Calculated properties

At the RPBE at r²SCAN's lattice level, the Si(Ga)-C(As) complex in cubic GaAs (charge state 0, C_3v symmetry) shows a d(C–Si) at the defect (64-atom host supercell, 1 k-point) of 1.911 Å.
At the PBEsol on HSE06 geometries level, the Ruᵢ defect in alpha-Al₂O₃ (charge +1, spin 1/2, about Ci symmetry, nucleus: O with 4 Al at 1.89 to 2.13 Å and 1 Ru at 2.08 Å, 2.08 Å from the atom with the most spin, mean of 4 alike) shows an isotropic hyperfine interaction with the oxygen-17 nucleus of -4.64 MHz, an anisotropic part b of the ¹⁷O hyperfine interaction (A∥ = a_iso + 2b) of -1.61 MHz and a Voronoi spin population of the atom of 0.006 electrons.
According to DD-r²SCAN, F on O's site next to interstitial H in HfZrO4 (space group Pc) (on the O site with 1 Hf + 2 Zr neighbours at a mean 2.11 Å, net spin 0 μB at charge 0 and 1 μB at charge -1) (remark: one charge is never the lowest (negative U); the host also self-traps holes; such values missed their lab check) has a FWHM at 0 K of the luminescence from hole capture by a centre of charge -1 of 0.46 eV.
According to transition-state theory on rev-vdW-DF2//r²SCAN+rVV10, the reaction O-GaMe2* + AcOH → O-GaMe(OAc)* + CH4 (co-reactant's ligand exchange; following O-H* + GaMe3 → O-GaMe2* + CH4; the grafted Ga is bonded to one O and one OH of the surface) on α-cristobalite SiO₂(101) surface with 4.9 single silanol groups/nm² (cell area 1.63 nm²) (remark: r2SCAN+rVV10 missed its lab check on barriers) has a common logarithm of the rate coefficient in s⁻¹ for reaction from the adsorbed state at T = 300 °C of 7.1 and a common logarithm of the rate coefficient in s⁻¹ for reaction from the adsorbed state at T = 400 °C of 7.9.
According to rev-vdW-DF2//r²SCAN+rVV10, the reaction H2O(g) → O(surface) + H2(g) on O-covered Ag(111) at a coverage of 20.8 O atoms/nm², starting from the clean surface (0.86 nm² supercell) (remark: r2SCAN+rVV10 missed its lab check; a rebuilt layer, which a real surface needn't reach; the slab may be too thin) has a mean energy of reaction for building up this coverage from zero of 2.05 eV.
At the B3LYP-D4/C-PCM level, the second transition state in the aqueous cleavage of the Si-Si bond of SiF3-SiF3 (a cluster model of silicon) by HF2⁻ (3 further explicit waters, etchant at 1 mol/L, associative path; at this point: Si-F forms and 2 H transfers) shows a distance between the central Si and the leaving Si of 2.336 Å, an absolute value of the imaginary frequency of 75 cm-1, a silicon–fluorine separation along the forming bond of 2.474 Å and an angle of the bond being formed to the leaving-group bond of 69 °.
According to HSE06 (partly with r²SCAN force constants) + T-matrix, the P(O) defect in ZnInGaO₄ (space group R3m) (modeled as an ordered structure, phosphorus relaxed away from the oxygen site surrounded by 3 Ga and 1 Zn atoms, defect charge +1) (remark: not checked against measurements; the defect's scattering is probably a little low; a charged defect's resonance can depend on the cell's size; the real, disordered material conducts heat much less well) has a lowest resonant phonon-scattering frequency, sharp or broad, from the scattering phase shifts of 2.2 THz.
At the ωB97M-V//ωB97X-D3(BJ) level, the reactant complex of the gas-phase ligand exchange In(C2H5)(CH3)2 + Zn(C2H5)2 → In(C2H5)2(CH3) + Zn(C2H5)(CH3) (singlet) (remark: not checked against measurements) shows an enthalpy at 298 K with respect to the infinitely separated reactants of -29.8 kJ mol⁻¹.
According to HSE06 hybrid DFT, OSi2≡Si• centre near the SiO₂ interface on Si(001) (model 3) (0.7 Å into the Si from interface 2, total charge 0, reaction: Si-H + H′2 → Si-H′ + HH′) (remark: one path at one site in one model; the products have a lower arrangement; this method missed its lab check) has a FS energy vs. lone neutral passivated center and H₂(g) of 0.82 eV.
According to HSE06 on r²SCAN geometries, a Ga atom (with a share of the trapped electrons; neighbours O at 1.85, 1.85 and 1.94 Å; nearest metal Ga at 2.46 Å; 1.43 Å from the defect) at an O vacancy with one H 2.2 Å away (charge -1; as H on metal; the missing O was bonded to 2 Ga and 2 Zn; the metals nearest to the vacant site are Ga at 1.4 Å, Ga at 1.6 Å, Zn at 2.1 Å, Zn at 2.6 Å and Zn at 2.7 Å) in amorphous Ga-Zn oxide (Ga:Zn = 1:1) (remark: such values missed their lab check; a learned potential made the glass; metals trap two of the electrons; the sign means little, as η is near 1) has a ⁷¹Ga quadrupolar coupling constant C_Q of 16.7 MHz and an electric field gradient asymmetry parameter of 0.89.
According to LC-ωPBE-D3(BJ)/SMD//B3LYP-D4, the Ge–Ge bond-breaking reaction of N(CH₃)₄⁺/OH⁻ with Ge(GeH₃)₂(OH)-GeH₃, a cluster model for germanium, in water (with 3 extra waters treated explicitly, 1 mol L⁻¹ preassembled etchant, direct pathway involving no adduct) (remark: this method missed its lab check; ωB97M-V's barriers for Ge and SiGe are far above those from measured etch rates) has a Gibbs energy of activation at 25 °C taken as the largest increase from the reactants or any preceding minimum of 82.1 kJ mol⁻¹ and a log10 of the Eyring rate constant per bond (s⁻¹) at 25 °C and 1 M preassociated etchant of -1.6.
At the PBEsol ΔSCF on r²SCAN geometries level, the Hf(Al)-Ge(Al) complex in wurtzite AlN (space group P6₃mc) (charge 0, atom: Ge with 3 N at 1.97 to 1.98 Å, part of the defect) (remark: such values missed their lab check) shows a Ge 2p BE shift referenced to the germanium-on-aluminum defect with charge +1 of -1.71 eV.
According to r²SCAN on r²SCAN+rVV10 geometries, a surface Ti atom (bonded to 5 N, and to C of the adsorbate; level with the adsorbate-free surface's top heavy atom; one of 2 alike) beside reacted NiCp2 (split into C5H5Ni (on N) and C5H5 (on Ti)) on bare TiN (100) substrate (at a coverage of 0.86/nm²) (remark: other products may be lower) has a Bader charge on Ti in the ground state of 1.86 e and a Ti Bader charge (core-hole state, incl. hole charge) of 1.48 e.
At the r2SCAN meta-GGA level, Br segregated to the coincidence interface between Cu(111) and Ru(0001) (solute replacing Cu at its most open site, area per solute 0.72 nm², 13:12 surface unit-cell matching, misorientation 16.1°, Ru ε = -2.7% / -2.7%) (remark: not checked against measurements; an idealized interface, with no sites tried inside the Ru) shows a solute segregation energy, referenced to a substitutional site in bulk Cu (negative values favour segregation) of -0.43 eV.
At the harmonic transition-state theory on r²SCAN+rVV10//rev-vdW-DF2 level, the reaction Al(CH3)3* + RuCl2(CO)3* → Al(CH3)3Cl* + RuCl(CO)3* on Al/Ru-terminated RuAl(110) (remark: the same calculation in rev-vdW-DF2 missed its lab check on barriers; the energy of spin polarization is rev-vdW-DF2's; only an estimate, as no saddle converged; the slab's lower magnetic state isn't used) shows a log10 of the forward rate constant in s⁻¹ at 200 °C, per site at unit coverages of -35.6, a log10 of the forward rate constant in s⁻¹ at 300 °C, per site at unit coverages of -27.0, a log10 of the forward rate constant in s⁻¹ at 400 °C, per site at unit coverages of -20.9 and a log10 of the reverse rate coefficient in s⁻¹ per surface site at 300 °C, for unit coverages of the reacting species of -26.3.
At the rev-vdW-DF2 level, dissociation of cyclic CH(SiH₃)CHCHCHCH* into (Cp)* + SiH₃* on Si-terminated Mo₅Si₃(110) (remark: it probably has a faster way to split) shows a d(Si–C) at the transition state for the bond being cleaved of 2.87 Å, a magnitude of the TS imaginary frequency with the slab atoms held fixed of 177 cm-1, a q_Bader(ads) at the TS of -1.39 e and a zero-point vibrational energy correction to the forward reaction barrier of -0.08 eV.
According to r²SCAN+rVV10, the band of the bend of SiH bonded to Ge and two Si (mixed with the wag of PH2 bonded to Ge; 3 modes per cell) at the reacting site after the step PH3(g) → PH2* + H* (at two bonded surface atoms (bare Ge and bare Ge)) on otherwise H-passivated (110) surface of Si (1.3 nm² surface cell) (remark: the product may have lower forms) has a harmonic freq. (intensity-weighted avg.) of 634 cm-1 and a harmonic vibrational frequency upon H-to-D isotopic substitution of 473 cm-1.
According to rev-vdW-DF2, O₃* → O₂* + O* on Ir(111) precovered with 7.8 CO/nm² (supercell area of 1.03 nm²) (remark: this method missed its lab check on clean surfaces' barriers; the layer rearranges into a higher form than its reference, and a lower one may exist; an adsorbed state may be short-lived; it may split as it lands; no saddle, as the path falls straight to the products; the top lies below the separated reactants or products) has a peak energy of the proposed reaction pathway with respect to the adsorbed reactant of -0.08 eV.
At the RPBE on rescaled r²SCAN geometries level, a freestanding 1.3 nm thick membrane with (0001) surface orientation, made of TaN (space group P6̄m2) (9 atomic layers thick, Ta-terminated top and bottom, top side covered with 6.7 ordered H adatoms per nm², current in the [112̄0] direction at 300 K) (remark: not checked against measurements; a slightly lower magnetic state may exist) shows a ballistic-limit G/W (chemical potential shift Δμ = -0.2 eV) of 6.77 G₀/nm, a ballistic-limit G/W (chemical potential shift Δμ = -0.1 eV) of 5.95 G₀/nm, a ballistic-limit G/W (chemical potential shift Δμ = +0.1 eV) of 4.42 G₀/nm and a ballistic-limit G/W (chemical potential shift Δμ = +0.2 eV) of 4.11 G₀/nm.
At the ωB97M-V//ωB97X-D3(BJ) level, the gas-phase protolysis Pt(acac)2 + H2O2 → Pt(acac)(OOH) + Hacac (Hacac: acetylacetone (enol), acac: acetylacetonate) (remark: this method missed its lab check on transition metals' reaction enthalpies) shows a molar reaction enthalpy ΔrH at T = 298 K of 127.7 kJ mol⁻¹, a free enthalpy of reaction ΔrG at 100 °C and 1 bar of 112.0 kJ mol⁻¹, a free enthalpy of reaction ΔrG at 200 °C and 1 bar of 107.3 kJ mol⁻¹, a free enthalpy of reaction ΔrG at 300 °C and 1 bar of 102.5 kJ mol⁻¹ and a free enthalpy of reaction ΔrG at 400 °C and 1 bar of 97.7 kJ mol⁻¹.
At the r²SCAN+rVV10 level, the band of the antisymmetric N-H stretch of hydrogen-bonded NH2 bonded to Si (one mode per cell) at the reacting site after the step N-H* + Ru(EtCp)(dmpd) → N-Ru(EtCp)* + Hdmpd (dmpd = 2,4-dimethylpentadienyl) on β-Si₃N₄(0001) functionalized with NH₂ at 6.0/nm² and NH at 6.0/nm² (1.5 nm² surface cell) (remark: such values missed their lab check in r2SCAN+rVV10; the product may have lower forms; rough for a hydrogen-bonded group) shows a Morse-corrected vibrational frequency of 3396 cm-1.
According to binary-encounter-Bethe (BEB) theory on G0W0 levels//ωB97X-D3(BJ), gaseous SnH3(SMe) (name: trihydrido(methanethiolato)tin) (remark: this method missed its lab check) has a peak electron-impact TICS of 12.7 Å².
At the HSE06 hybrid DFT level, Sc on Y's site in cubic Y2O3 (space group Ia-3) (on the Y site with 6 O neighbours at a mean 2.28 Å, net spin 0 μB at charge 0 and 1 μB at charge -1) (remark: the host also self-traps holes; such values missed their lab check) shows a FWHM at 0 K of the luminescence from hole capture by a centre of charge -1 of 0.56 eV.
At the r²SCAN+rVV10 on r²SCAN geometries level, an excess Ir atom in non-crystalline Na₂Si₂O₅ (ground-state site in each structural model, averaged over models) (remark: not checked against measurements; a learned potential made the glass) shows a (2+/3+) CTL above the VBM of 0.56 eV, a (+/2+) CTL above the VBM of 2.17 eV, a (0/+) CTL above the VBM of 2.46 eV and a (-/0) CTL above the VBM of 3.01 eV.